the gas-phase ion-pair formation e⁻ + ZrF4(C2H4) → ZrF4⁻ + C2H4⁺ + e⁻ was studied in ωB97M-V//ωB97X-D3(BJ) (remark: not checked against measurements), where its thermochemical onset at 0 K equals 10.01 eV.

the Hf(NCO)$_{2}$⁺ + NCO + 2e⁻ channel in electron ionization of gas-phase Hf(NCO)$_{3}$ was studied in B2GP-PLYP-D3(BJ)//ωB97X-D3(BJ) (remark: not checked against measurements), where its thermochemical onset at 0 K equals 12.51 eV.

Within CCSD(T)//ωB97X-D3(BJ), dissociative ionization of gas-phase GeFCl$_{3}$ by electron impact to give GeCl$_{3}$⁺ + F + 2e⁻ (remark: not checked against measurements) is found to have a thermochemical onset at 0 K of 13.65 eV.

Within ωB97M-V//ωB97X-D3(BJ), the gas-phase dissociative electron attachment e⁻ + BMe(NH2) → B(NH2) + CH3⁻ (remark: not checked against measurements) is found to have a thermochemical onset at 0 K of 2.79 eV.

Within ωB97M-V//ωB97X-D3(BJ), the gas-phase dissociative ionization e⁻ + AlH3(NMe3) → AlH3⁺ + NMe3 + 2 e⁻ (remark: not checked against measurements) is found to have a thermochemical onset at 0 K of 11.74 eV.

the electron-induced ionization and fragmentation of an isolated Al(OAc) molecule into atomic aluminum and a rearranged OAc⁺ ion (2 outgoing electrons) was studied in PBE0-D3(BJ)//ωB97X-D3(BJ) (remark: not checked against measurements), where its thermochemical onset at 0 K equals 12.99 eV.

the gas-phase dissociative ionization e⁻ + GaMe2(NCO) → GaMe2 + NCO⁺ + 2 e⁻ was studied in B2GP-PLYP-D3(BJ)//ωB97X-D3(BJ) (remark: not checked against measurements), where its thermochemical onset at 0 K equals 16.55 eV.

dissociative electron attachment to gas-phase WI producing W⁻ and I was studied in CCSD(T)//ωB97X-D3(BJ) (remark: not checked against measurements; includes a large, rough spin-orbit shift), where its thermochemical onset at 0 K equals 1.72 eV.

Within B2GP-PLYP-D3(BJ)//ωB97X-D3(BJ), the gas-phase dissociative electron attachment e⁻ + MoCp2(NH2) → MoCp2 + NH2⁻ (remark: not checked against measurements) is found to have a thermochemical onset at 0 K of 1.82 eV.

Within B2GP-PLYP-D3(BJ)//ωB97X-D3(BJ), the SiH + rearranged NiPr$_{2}$⁺ + 2e⁻ channel in the electron ionization of gas-phase SiH(NiPr$_{2}$) (remark: not checked against measurements) is found to have a thermochemical onset at 0 K of 9.08 eV.

the gas-phase reaction e + GaHI → GaH + I⁺ + 2e was studied in CCSD(T)//ωB97X-D3(BJ) (remark: not checked against measurements), where its thermochemical onset at 0 K equals 11.86 eV.

the gas-phase dissociative electron attachment e⁻ + SiH3(NsBu2) → SiH2(NsBu2)⁻ + H was studied in B2GP-PLYP-D3(BJ)//ωB97X-D3(BJ) (remark: not checked against measurements), where its thermochemical onset at 0 K equals 2.64 eV.

the gas-phase dissociative ionization e⁻ + SiFClBr2 → SiFBr2⁺ + Cl + 2 e⁻ was studied in ωB97M-V//ωB97X-D3(BJ) (remark: not checked against measurements), where its thermochemical onset at 0 K equals 12.58 eV.

Within PBE0-D3(BJ)//ωB97X-D3(BJ), ion-pair production in the gas phase (e + NbF$_{4}$(NCO) → NbF$_{4}$⁺ + NCO⁻ + e) (remark: not checked against measurements) is found to have a thermochemical onset at 0 K of 8.60 eV.

the gas-phase dissociative ionization e⁻ + Hf(OMe)4(CO) → Hf(OMe)3(CO) + OCH3⁺ (rearranged) + 2 e⁻ was studied in r²SCAN-D4//ωB97X-D3(BJ) (remark: not checked against measurements), where its thermochemical onset at 0 K equals 11.47 eV.

Within ωB97M-V//ωB97X-D3(BJ), the gas-phase dissociative ionization e⁻ + PGMEA → CH3OCH2CHCH3⁺ (rearranged) + OAc + 2 e⁻ (parent molecule: 1-methoxy-2-propyl acetate) is found to have a thermochemical onset at 0 K of 9.77 eV.